With ωB97M(2)//PBE0-D3(BJ), we obtain for the gas-phase reaction [InH2I]2 → 2 InH2I (remark: not checked against measurements) a reaction enthalpy for dissociation at 298 K of 111.1 kJ/mol.

With CCSD(T)//PBE0-D3(BJ), we obtain for the gas-phase reaction [Ba(OH)2]2 → 2 Ba(OH)2 (remark: not checked against measurements) a reaction enthalpy for dissociation at 298 K of 220.4 kJ/mol.

With PBE0-D3(BJ), we obtain for the gas-phase reaction [Cu(OiPr)]2 → 2 Cu(OiPr) (remark: not checked against measurements) a reaction enthalpy for dissociation at 298 K of 219.0 kJ/mol and an entropy of reaction at 298 K and 1 bar of 186 J/(mol K).

Calculations on the gas-phase reaction [GeF2]2 → 2 GeF2 with PBE0-D3(BJ) (remark: not checked against measurements) yield a reaction enthalpy for dissociation at 298 K of 89.0 kJ/mol and an entropy of reaction at 298 K and 1 bar of 167 J/(mol K).

Calculations on the gas-phase reaction [InCl2(SMe)]2 → 2 InCl2(SMe) with ωB97M(2)//PBE0-D3(BJ) (remark: not checked against measurements) yield a reaction enthalpy for dissociation at 298 K of 177.6 kJ/mol.

With ωB97M-V//PBE0-D3(BJ) in PySCF, we obtain for the gas-phase reaction [GeI2]2 → 2 GeI2 (remark: not checked against measurements) a reaction enthalpy for dissociation at 298 K of 85.6 kJ/mol.

With PBE0-D3(BJ), we obtain for the gas-phase reaction [Zr(OiPr)4]2 → 2 Zr(OiPr)4 (remark: not checked against measurements) a reaction enthalpy for dissociation at 298 K of 145.5 kJ/mol and an entropy of reaction at 298 K and 1 bar of 292 J/(mol K).

Calculations on the gas-phase reaction [NbEt5]2 → 2 NbEt5 with r²SCAN-D4//PBE0-D3(BJ) (remark: not checked against measurements; the dimer is a loose pair) yield a reaction enthalpy for dissociation at 298 K of 20.2 kJ/mol.

Calculations on the gas-phase reaction [B(OH)3]2 → 2 B(OH)3 with CCSD(T)//PBE0-D3(BJ) (remark: not checked against measurements; the dimer is a loose pair) yield a reaction enthalpy for dissociation at 298 K of 40.4 kJ/mol.

Calculations on the gas-phase reaction W2Br10 → 2 WBr5 with r²SCAN+rVV10//PBE0-D3(BJ) (remark: not checked against measurements; spin-orbit coupling is treated only roughly; a ground state's spin is unsure) yield a reaction enthalpy for dissociation at 298 K of 59.7 kJ/mol.

With r²SCAN-D4//PBE0-D3(BJ), we obtain for the gas-phase reaction [In(OiPr)]2 → 2 In(OiPr) (remark: not checked against measurements) a reaction enthalpy for dissociation at 298 K of 157.6 kJ/mol.

Calculations on the gas-phase reaction Ni2Cl4 → 2 NiCl2 with r²SCAN-D4//PBE0-D3(BJ) (remark: not checked against measurements; a ground state's spin is unsure) yield a reaction enthalpy for dissociation at 298 K of 127.8 kJ/mol.

With ωB97M-V//PBE0-D3(BJ), we obtain for the gas-phase reaction [SbI3]2 → 2 SbI3 (remark: not checked against measurements; the dimer is a loose pair) a reaction enthalpy for dissociation at 298 K of 31.2 kJ/mol, a Gibbs energy change on reaction at 298 K and 1 bar of -20 kJ/mol, a Gibbs energy change on reaction at 500 K and 1 bar of -60 kJ/mol and a Gibbs energy change on reaction at 700 K and 1 bar of -100 kJ/mol.

Calculations on the gas-phase reaction [Re(CO)5]2 → 2 Re(CO)5 with PBE0-D3(BJ) (remark: not checked against measurements; the dimer is a loose pair) yield a reaction enthalpy for dissociation at 298 K of 237.9 kJ/mol and an entropy of reaction at 298 K and 1 bar of 215 J/(mol K).

Calculations on the gas-phase reaction [Cu(NEtMe)]2 → 2 Cu(NEtMe) with CCSD(T)//PBE0-D3(BJ) (remark: not checked against measurements) yield a reaction enthalpy for dissociation at 298 K of 275.7 kJ/mol.

Calculations on the gas-phase reaction [AlH2Cl]2 → 2 AlH2Cl with PBE0-D3(BJ) (remark: not checked against measurements) yield a reaction enthalpy for dissociation at 298 K of 133.5 kJ/mol and an entropy of reaction at 298 K and 1 bar of 150 J/(mol K).